First-principles data

[r²SCAN] Cu₃Sr₂O₄Cl₂ [No. 139], temp. 600 K: ω at 50% κ_ph accumulation (100 nm grains) = 71 cm^-1, ω at 90% κ_ph accumulation (100 nm grains) = 308 cm^-1
[r²SCAN] Ba3Zr2O7 [I4/mmm], at 300 K: ω at 50% κ_ph accumulation (100 nm grains) = 134 cm^-1, ω at 90% κ_ph accumulation (100 nm grains) = 307 cm^-1
[r²SCAN] Sr₂TeF₂ [No. 139], temp. 600 K: ω at 50% κ_ph accumulation (100 nm grains) = 69 cm^-1, ω at 90% κ_ph accumulation (100 nm grains) = 232 cm^-1
[r²SCAN] Sc₄N₂S₃ [No. 12], temp. 600 K: ω at 50% κ_ph accumulation (100 nm grains) = 106 cm^-1, ω at 90% κ_ph accumulation (100 nm grains) = 299 cm^-1
[r²SCAN+rVV10] Ba₂SiS₄ [No. 11], temp. 300 K: ω at 50% κ_ph accumulation (100 nm grains) = 41 cm^-1, ω at 90% κ_ph accumulation (100 nm grains) = 159 cm^-1
[r²SCAN] MnCo₃Te₄ [No. 215], temp. 300 K: ω at 50% κ_ph accumulation (100 nm grains) = 39 cm^-1, ω at 90% κ_ph accumulation (100 nm grains) = 83 cm^-1
[r²SCAN+rVV10] ScBi₃S₆ [No. 148], temp. 300 K: ω at 50% κ_ph accumulation (100 nm grains) = 30 cm^-1, ω at 90% κ_ph accumulation (100 nm grains) = 120 cm^-1
[r²SCAN] PdSe₂O₆ [No. 14], temp. 300 K: ω at 50% κ_ph accumulation (100 nm grains) = 70 cm^-1, ω at 90% κ_ph accumulation (100 nm grains) = 190 cm^-1